{"compound": "CaHgF2I2", "space_group": "R-3m", "method": "PET-MAD-S 1.6 (machine-learned potential)", "ΔE_f [eV/atom]": -2.16}
{"compound": "Hf2 S2 Se4 Zr1", "space_group": "Cm", "system": "freestanding sheet, 1 layer", "method": "rVV10", "direction-averaged hole mass m_h (harmonic mean) [m₀]": 0.207}
{"compound": "Sb1 Sc1 Se2 Te1", "space_group": "R3m", "method": "LDA", "electron effective mass m* [m₀]": 0.52}
{"compound": "Ca3 Cd1 La3 Pb1", "space_group": "R-3m", "method": "GGA-PBEsol", "ΔE_f [eV/atom]": -0.22}
{"compound": "B20 MnSi", "space_group": "P213", "system": "(001) surface, 8.9 Å film", "method": "r²SCAN", "remark": "doubtful", "work function Φ [eV]": 4.44}
{"compound": "Ge3Si3N8", "space_group": "P-6", "system": "Ga substituting for Si, 1 in 6", "method": "LDA", "remark": "doubtful", "total spin moment m_s of the cell [Bohr magnetons]": 0.002, "largest single-site spin moment (m_max) [Bohr magnetons]": 0.001}
{"compound": "hexagonal diamond (C)", "system": "(10-11) face, 8.7 Å film, hydrogen-capped", "observed": "bulk C (diamond, Fd-3m): smallest direct gap = 7.12 eV (single crystal, 133 K, reflectance)", "method": "GGA-PBE", "calculated minimum direct band gap [eV]": 2.427}
{"compound": "Bi2 Se3", "space_group": "Pnma", "system": "(100) face, 17.5 Å film", "method": "HSE06@PBE", "CBM depth below vacuum [eV]": 4.11}
{"compound": "As2 Ga5 P3", "space_group": "R3m", "method": "PET-MAD-S 1.6 (machine-learned potential)", "ΔE_f [eV/atom]": -0.48}
{"compound": "C3 Ta2 Zr1", "space_group": "P-3m1", "system": "Ti replacing Zr (TiZr), 1 in 4", "method": "r2SCAN+rVV10", "density of states within about 0.4 eV of the Fermi energy [states/eV per atom]": 0.293}
{"compound": "S2 W1", "system": "freestanding sheet", "method": "HSEsol", "CBM depth below vacuum [eV]": 3.61}
{"compound": "SrCaSn2O6", "space_group": "Fm-3m", "method": "LDA", "ΔE_f [eV/atom]": -2.49}